optB88-vdW//rev-vdW-DF2 run on the reaction C6H6* → cyclo[CCHCHCHCHCH]* + H* on Si/Ti-terminated Ti5Si3(0001) (remark: the same calculation in rev-vdW-DF2 missed its lab check; the program warned about an electronic state) finished: Ea from the adsorbed reactant = 1.10 eV, transition-state level on the energy profile, with the gas-phase reactant as zero = -0.70 eV
HSE06 on r2SCAN geometries run on Co_i in amorphous ZrSiO4, charge state -1, EF at midgap, averaged over the lowest-energy site of each cell (remark: not checked against measurements; a learned potential made the glass; this method may prefer other sites) finished: solution energy relative to a free Co atom = 0.77 eV
HISS run on O atom in an interstitial position near the boundary between monoclinic HfO2(001) and amorphous SiO2, 5.1 Å into the monoclinic HfO2 from interface 2, bonded to 3 Hf + 1 O at charge +2, bonded to 3 Hf at charge -2, Fermi level at the VBM of monoclinic HfO2, against O2 molecules (remark: one site in one model; the defect moves or rebonds away from this site; not checked against measurements) finished: formation energy of the 0 charge state = 1.48 eV, formation energy of the -1 charge state = 4.19 eV, formation energy of the -2 charge state = 6.24 eV
HSE06 run on h-boron nitride, substitutional Al impurity at the B site neighboring a substitutional O impurity at the N site, at the measured lattice, charge 0, spin 1/2, about Cs symmetry, nucleus: B with 3 N at 1.44 to 1.45 Å, 2.51 Å from the atom with the most spin, mean of 2 alike (remark: in a test radical the isotropic part was over 25% off the all-electron value) finished: isotropic component of the boron-11 hyperfine interaction = -1.07 MHz, A_dip(¹¹B) (A∥ = A_iso + 2A_dip) = -0.77 MHz
r2SCAN run on rearranged form of amorphous SiO2 with OH, recoil ejection of Si(OH) from the surface, kick along the outward normal to the group Si(OH) as a whole, which has 3 Si-O bonds to the surface and whose Si lies 1.69 Å below the highest atom, 1.45 nm² cell at 0 K (remark: not checked against measurements; a learned potential made the glass) finished: neutral Si(OH) removal energy at frozen geometry = 15.64 eV
r2SCAN run on chromium at the coincidence-lattice interface between Ru(0001) and the O-terminated (0001) face of α-quartz SiO2, solute coverage 1 atom per 0.82 nm², 13:4 coincidence cell, 13.9° rotation, SiO2 strained -0.9% and -0.9% (remark: not checked against measurements; an idealized interface, with no sites tried inside the SiO2) finished: solute binding energy at the most stable site relative to a substitutional site in bulk Ru, negative if bound = -2.11 eV
r2SCAN run on W2C (ditungsten carbide) (space group P-31m), substitutional Mg impurity at the W site, chemical potentials bounded by the elemental phases or spontaneous vacancy formation, competing compounds not considered (remark: not checked against measurements) finished: dissolution energy of Mg from bulk Mg (W-rich) = -0.01 eV, dissolution energy of Mg from bulk Mg (C-rich) = -0.05 eV
RPBE-D3//r2SCAN+rVV10 run on BCl3 adsorbed on unpassivated 4H-SiC(11-20), coverage 0.93 per nm², reacted: split into BCl2 (on C and Si) and Cl (on Si), 1 B-Cl bond opened (remark: the same calculation in r2SCAN+rVV10 missed its lab check; other products may be lower) finished: reactive adsorption energy from the gas (negative if exothermic) = -3.09 eV
HSE06-D3(BJ) on r2SCAN+rVV10 geometries run on free-standing graphene sheet with one Se atom on it and a V6 pore (one missing hexagon) whose 6 edge atoms are replaced by O (remark: r2SCAN+rVV10 missed the one such barrier measured; partly strain, at r2SCAN+rVV10's lattice constant) finished: ΔE from the free atom to the saddle point for through-sheet diffusion = 0.18 eV
rev-vdW-DF2 run on AlH3(N(CH3)3) adsorbed on Al-terminated Al3Ti(110) precovered with 10.0 Cl per nm², 1.4 nm² cell (remark: the surface itself rearranges; an adsorbed state may be short-lived; it may split as it lands; the layer has a lower arrangement that the search missed; may include a further rebuilding of the surface) finished: longest Al-H bond length in the adsorbate = 1.82 angstrom
r2SCAN + T-matrix and Boltzmann transport run on bixbyite In2O3 (space group Ia-3), interstitial Ni, charge +4, no free-carrier scattering, 1e20 defects/cm³ (remark: this method missed its lab check on dopants that give free carriers; the defect's scattering is probably a little low) finished: lattice thermal conductivity κL at 300 K for a boundary mean free path of 20 nm = 2.73 W/(m·K), lattice thermal conductivity κL at 300 K for a boundary mean free path of 100 nm = 3.83 W/(m·K), lattice thermal conductivity κL at 300 K for a boundary mean free path of 1000 nm = 5.91 W/(m·K)
G0W0@ωB97X-D3(BJ)//ωB97X-D3(BJ) run on gaseous As(tBu)Cl2, name: (tert-butyl)dichloroarsine finished: ionization energy of occupied level 7, counted from the highest, degenerate levels grouped = 12.8 eV, ionization energy of occupied level 8, counted from the highest, degenerate levels grouped = 13.6 eV, ionization energy of occupied level 9, counted from the highest, degenerate levels grouped = 13.6 eV, ionization energy of occupied level 10, counted from the highest, degenerate levels grouped = 14.4 eV, ionization energy of occupied level 11, counted from the highest, degenerate levels grouped = 15.6 eV, ionization energy of occupied level 12, counted from the highest, degenerate levels grouped = 15.9 eV
r2SCAN run on H interstitial in an amorphous In-Si mixed oxide (In:Si = 5:1 by moles of metal), sample-averaged, Fermi level at the conduction band minimum (n-type limit), ½H2 reference (remark: a learned potential made the glass; not checked against measurements) finished: defect formation energy at the lowest-energy site, q = +1 = -1.44 eV, lowest formation energy over sites at charge -1, considering only hydride configurations at -1 = 0.81 eV
r2SCAN run on amorphous phase of In-Ga-Zn-O with 1:3:2 cation stoichiometry, O atom (bonded to 2 In and 1 Ga at 1.87 to 2.20 Å), defect-free, melt-quenched sample 8 (remark: such values missed their lab check; a learned potential made the glass) finished: C_Q(¹⁷O) = 3.97 MHz, asymmetry parameter η of the electric field gradient tensor = 0.31
r2SCAN+rVV10 run on ferroelectric Pca2_1 ZrO2(001) film sandwiched between Rh(111) electrodes under short-circuit conditions, 8-cation-layer monodomain film, abrupt interfaces, face-centered cubic rhodium strained to match, cubic fluorite as the polarization reference (remark: the same calculation in HSE06 missed its lab check) finished: φBp at the interface where P points from the film into the electrode = 1.81 eV
collision-limit rate theory on PBE0-D3(BJ)//ωB97X-D3(BJ) run on protonolysis reaction NbH3Cl2(g) + H2(g) → NbH4Cl(g) + HCl(g) (remark: the same calculation in ωB97M-V missed its lab check on rates; no saddle was found, and the real rate may be far lower) finished: log10 of an upper limit on the rate constant (cm³ molecule⁻¹ s⁻¹) at 100 °C in the high-pressure limit = -35.5, log10 of an upper limit on the rate constant (cm³ molecule⁻¹ s⁻¹) at 200 °C in the high-pressure limit = -29.6, log10 of an upper limit on the rate constant (cm³ molecule⁻¹ s⁻¹) at 300 °C in the high-pressure limit = -25.7, log10 of an upper limit on the rate constant (cm³ molecule⁻¹ s⁻¹) at 400 °C in the high-pressure limit = -23.0